| Formula | Space group | Case | Functional | Remark | a_iso(⁶⁷Zn) [MHz] | ⁶⁷Zn anisotropic hyperfine constant b (A∥ = a + 2b) [MHz] |
|---|---|---|---|---|---|---|
| InGaZnO4 (IGZO) | #10 | indium–oxygen divacancy, Ga and Zn ordered in rows, charge 0, spin 1/2, on the In site with 6 O at a mean 2.19 Å and the O site with 3 In and 1 Zn at a mean 2.12 Å, about Cs symmetry, nucleus: Zn with 5 O at 1.97 to 2.20 Å, 2.02 Å from the atom with the most spin | PBEsol on HSE06 geometries | the isotropic part lacks core polarization | -25.1 | 6.69 |
| ZnO (zinc oxide) | - | N substituting for O complexed with interstitial H, charge +1, spin 1/2, about Cs symmetry, nucleus: Zn with 3 O at 1.89 to 1.91 Å, 1 H at 2.17 Å and 1 N at 2.30 Å, 2.3 Å from the atom with the most spin | DD-PBE0 on HSE06 geometries | the isotropic part lacks core polarization | -38.8 | 6.38 |